Crystal	Space group	Theory	Result
YRhIn2	Cmcm	DFT-r2SCAN	stiffness coefficient c$_{44}$ 46.5 GPa; stiffness coefficient c$_{55}$ 71.2 GPa; stiffness coefficient c$_{66}$ 21.7 GPa
CaMn$_{3}$O$_{15}$Si$_{5}$Zn	No. 2	r2SCAN+U	m*$_{DOS}$ (electrons) 0.45 m₀; effective density of states for electrons at T = 300 K 7.6e+18 cm⁻³; gap to the next-higher conduction band in the same spin channel 1.29 eV; effective hole mass 5.3 m₀; m$_{h}$* (DOS) 7.7 m₀; N$_{v}$ at 300 K 5.3e+20 cm⁻³